Computed values

According to HSE06 ΔSCF on r2SCAN+rVV10 geometries, a Ru atom (in a molecule with no bond to the surface; bonded to 7 C) of intact adsorbed tricarbonyl(2,3-dimethylbutadiene)ruthenium on amorphous Al2O3 with 7.2 OH per nm² (coverage 0.90 per nm²) (remark: not checked against measurements; one small patch, and a learned potential made the glass; the surface is metastable, as it has a lower form; less sure for a transition metal in a compound) has a core-level Ru 3d5/2 binding-energy shift (relative to Ru bonded to 7 C in gaseous Ru(dmbd)(CO)3) of -0.20 eV.